First-principles data

[our DFT code (PBEsol)] HfO2: monoclinic HfO2 with 1 Ti added, and 1 Hf and 1 O removed, structure 3d77a7: E_rel (start = 0) = -0.57 eV
[our DFT code (LDA)] Sn impurity in strained Si(001) under H (ε = −3.8%, Δμ_H = 0 eV): surface-clearing potential = -1.01 eV, average surface stress = 0.841 N/m, phase-boundary distance = 0.17 eV
[DFT-PBEsol] hexagonal TiRe4RuN2 (P-6m2): density = 16.11 g/cc, D(EF) = 0.50 per eV per atom
[our DFT code (PBEsol)] SiC: 4H-SiC with 2 N and 1 H added, and 3 C removed, in charge state +1, structure dc351b: E_rel (start = 0) = -0.02 eV
[TASK] cubic Li2BeCl4 (Fd-3m): calculated TASK lowest direct band gap minus fundamental band gap = 0.00 eV
[DD-r2SCANH] orthorhombic magnesium silicon nitride (Pna21): lowest direct band-to-band transition energy minus band gap in DD-r2SCANH = 0.45 eV
[DFT-r2SCAN] hexagonal RaPdZn (P63/mmc): density = 7.83 g/cc, signed distance to the hull of all other phases (positive above) = -3 meV atom⁻¹, cohesive energy of the solid = 2.80 eV atom⁻¹, D(EF) = 0.45 per eV per atom
[DFT-r2SCAN] Heusler Pd2ZrAl (Fm-3m): ΔEf = -0.83 eV atom⁻¹
[DFT-PBE] orthorhombic Sr2La7In3N3 (Cmmm): ΔEf = -0.80 eV atom⁻¹
[DFT-r2SCAN] tetragonal ErCr4Ga4Al4 (I4/mmm) (remark: 4f levels left out): calculated energy gap = 0.00 eV
[r2SCAN+rVV10] rhombohedral ThNH (R-3m): ΔEf = -1.47 eV atom⁻¹
[DFT-r2SCAN] triclinic Pt17Ag4Ge3 (P-1): volume per atom = 15.6 Å^3/atom
[r2SCAN+D4] AlOBr (Pmmn): volume per atom = 16.5 Å^3/atom
[DFT-r2SCAN] SrCa2Ti2O7 (I4/mmm): weighted surface energy of the Wulff shape = 1.10 J m⁻², Wulff area fraction of the main facet family = 31 %, equilibrium morphology flatness = 1, elongation of the crystal's equilibrium form = 1.06, ECS sphericity = 0.89, nanoparticle formation energy (size 5 nm) = -3.280 eV atom⁻¹
[DFT-PBEsol] cubic (3C) BP film 10 microns thick with a dopant density of 4 x 10^16 cm^-3: formation enthalpy from the binaries = 0.0 meV atom⁻¹
[r2SCAN+rVV10] tetragonal LaGeTe (I4/mmm), (110) slab: work function Φ = 3.73 eV
[DFT-r2SCAN] RaPtSi (P-6m2): magnetic moment per atom = 0.00 Bohr magnetons per atom
[r2SCAN+rVV10] tetragonal BaPtCd (P4/nmm): density = 9.22 g/cc, signed distance to the hull of all other phases (positive above) = 48 meV atom⁻¹, cohesive energy of the solid = 3.86 eV atom⁻¹, D(EF) = 0.22 per eV per atom
[DFT-PBE] Cs2Cu5Au13 (C2/m): magnetic moment per atom = 0.00 Bohr magnetons per atom
[PBE with harmonic solubility and trapping] H in Rh at +0.7 GPa (c_Cu = 8000 ppm, T = 145 °C) (remark: positive pressure is hydrostatic tension): log10 KS,eff (KS,eff in mol m⁻³ Pa^−½) = -2.77
[RPBE] tetragonal ScNi2Ge2Si (I4/mmm), (001) slab: adsorption energy of atomic hydrogen at the GGA-RPBE level = -0.08 eV
[r2SCANh] chalcopyrite silver indium ditelluride: calculated energy gap = 1.07 eV [lab value: band gap 0.96 eV (chalcopyrite)]
[DFT-r2SCAN] orthorhombic Rh3Ga2Ge5 (Fmm2): magnetic moment per atom = 0.00 Bohr magnetons per atom
[VASP (PBE)] 6-µm-thick zinc-blende BN drift layer with a doping concentration of 2×10¹⁵ cm⁻³: reverse bias at breakdown = 2200 V, field at which the electron impact ionization coefficient reaches 10⁴ cm⁻¹ = 7.30 MV/cm, hole-initiated impact ionisation threshold (Eth,h) = 6.45 eV
[DFT-HSE06] tetragonal TiO2 (titanium(IV) oxide) (P4/nmm): calculated minimum vertical gap between the valence and conduction bands = 3.10 eV [lab value: TiO2 (anatase, I41/amd): smallest direct gap 3.5 eV]
[DFT-r2SCAN] tetragonal Y5Pd2Sb (I4/mcm): density = 6.28 g/cc, signed distance to the hull of all other phases (positive above) = 4 meV atom⁻¹, cohesive energy of the solid = 4.75 eV atom⁻¹, D(EF) = 0.63 per eV per atom
[DFT-PBE] orthorhombic Ba2CaAl2Ge2 (Immm), (010) slab: E_surf = 0.23 J m⁻²
[DFT-r2SCAN] triclinic CsInZr2O6 (P-1): calculated minimum vertical gap between the valence and conduction bands = 4.45 eV
[counterpoise-corrected MP2/CBS with CCSD(T) correction for pairs] (HF)2(HCl)2(H2S) as modeled: relative non-additivity ΔE_nonadd/ΔE_int = 32.7 %
[VASP (PBEsol)] Be-doped BP (10^19 cm⁻³) grown at 1100 °C with an anion share of 0.2 (remark: in holes, at the solubility limit): common logarithm of the doping limit per cubic centimetre = 19.73
[r2SCAN+rVV10] monoclinic ZrSeS (P2/m): magnetic moment per atom = 0.00 Bohr magnetons per atom
[DFT-r2SCAN] OsAl3 (P63/mmc): magnetic moment per atom = 0.00 Bohr magnetons per atom